{"formula": "Al3CuP2Te2", "sg": "P-4m2", "xc": "SCAN+rVV10", "electron band mass [mₑ]": 0.40}
{"formula": "C2H6N10O2", "sg": "P-1", "xc": "r2SCAN+D3(BJ)", "remark": "without LO-TO splitting", "highest optical phonon frequency at Γ [cm^-1]": 3007}